First-principles data

RPBE//r2SCAN+rVV10 run on rearranged hydroxyl-terminated (OH) hexagonal La2O3(0001) slab after HCl adsorption at 5.0 molecules nm⁻², surface area of 1.20 nm² per cell (remark: a rebuilt layer, which a real surface needn't reach) finished: shift of the vacuum level from the unmodified surface (against the potential deep in the slab) = 0.95 eV
BEEF-vdW on rev-vdW-DF2 geometries run on bare (110)-oriented copper surface, ordered monolayer of the thiol C6H6S (R-SH → RS* + ½ H2, R = phenyl) (remark: not checked against measurements; without the metal adatoms that real thiolates bind; a thicker slab binds a little more weakly; a small difference, which magnifies errors) finished: reaction energy per added molecule (on going from 3.72 to 4.46 per nm², negative if favourable) = -1.4 eV